Q: What does r2SCANh give for neutral V(Te) in In2GeTe in I-42d?
A: The net magnetic moment of the vacancy supercell relative to the pristine supercell is 0.00 μ_B.

Q: What does r2SCAN+rVV10 give for neutral V(Se) in Na6Sn2Se7 in C2/c?
A: The net magnetic moment of the vacancy supercell relative to the pristine supercell is 0.00 μ_B.